formula, theory, remark, Allen–Feldman thermal conductivity κ_AF at room temperature [W/m-K], 300 K thermal diffusivity [mm²/s]
amorphous La60Ti25Zr10Ta5 oxide, r2SCAN+rVV10, a learned potential made the glass; this method failed its lab check; its conductivities tend to be low, 0.751, 0.337